[Stillinger-Weber (force field)] Zn2SeTe (P3m1): volume per atom = 25.6 Å³/atom
[GGA-PBEsol] Ta3Nb3Fe7 (R3m): volume per atom = 13.5 Å³/atom
[r²SCAN] CsRbCl2 (P4/mmm): volume per atom = 39.6 Å³/atom
[GGA-PBE] Ca4Bi2O (I4/mmm): volume per atom = 27.0 Å³/atom
[PET-OMat-S+D3(BJ) (machine-learned potential)] HfZrS4 (C2/m): volume per atom = 21.7 Å³/atom
[LDA] GeC (P63/mmc): volume per atom = 15.3 Å³/atom
[GGA-PBE] AgAu (P4/mmm): volume per atom = 18.0 Å³/atom
[PET-MAD-S 1.6 (machine-learned potential)] NbV4Si3 (I4/mcm): volume per atom = 13.6 Å³/atom